- amorphous InGaZnO4, O atom (bonded to 2 In, 1 Ga and 1 Zn; 3.16 Å from the defect) at interstitial H (charge -1; as H on metal; nearest metals Zn at 1.7 Å, In at 2.1 Å, Zn at 2.9 Å, Ga at 3.0 Å and In at 3.2 Å): LAK on r²SCAN geometries (remark: such values missed their lab check; a learned potential made the glass; usually not the lowest form at this charge; includes a lasting rearrangement of the glass) quadrupole coupling C_Q of ¹⁷O 3.34 MHz
- a-InGaZnO (In:Ga:Zn = 5:1:6), O atom (bonded to 1 In and 3 Zn; 3.04 Å from the defect) at an O vacancy holding one H (charge +1; as H on metal; the missing O was bonded to 1 In, 1 Ga and 1 Zn; nearest metals Ga at 1.8 Å, Zn at 2.0 Å, In at 2.5 Å, Zn at 3.3 Å and In at 3.8 Å): LAK on r²SCAN geometries (remark: such values missed their lab check; a learned potential made the glass) quadrupole coupling C_Q of ¹⁷O 1.28 MHz
- amorphous In-Ga-Zn oxide (In:Ga:Zn = 1:1:2), O atom (bonded to 2 In, 1 Ga and 1 Zn; 3.96 Å from the defect) at interstitial H (charge +1; as a hydroxyl; nearest metals Ga at 2.3 Å, Zn at 2.4 Å, Zn at 2.5 Å, Zn at 2.6 Å and In at 3.1 Å): HSE06 on r²SCAN geometries (remark: such values missed their lab check; a learned potential made the glass) quadrupole coupling C_Q of ¹⁷O 4.02 MHz
- amorphous In-Ga-Zn oxide (In:Ga:Zn = 2:1:1), O atom (bonded to 1 In, 2 Ga and 1 Zn; 2.80 Å from the defect) at an O vacancy (charge +2; the missing O was bonded to 2 In and 1 Ga; nearest metals In at 2.2 Å, Ga at 2.7 Å, Zn at 2.7 Å, In at 2.7 Å and Zn at 3.0 Å): DFT-r2SCAN (remark: such values missed their lab check; a learned potential made the glass) quadrupole coupling C_Q of ¹⁷O 2.99 MHz, field-gradient asymmetry η 0.71